Within HISS, SiS2 [P3221] (at 1.5 GPa) is found to have a calculated Eg of 3.94 eV.
Within DFT-PBEsol, Lu₂In [P6₃/mmc] is found to have a ρλ along the c-axis of 9.556 10⁻¹⁶ Ω m².